First-principles data

Li6CuAl in P-6m2, Ag(Li) (site 1 of 2), x_Ag = 5.56% by MS2 → density of states within about 0.4 eV of the Fermi level 0.357 states/eV per atom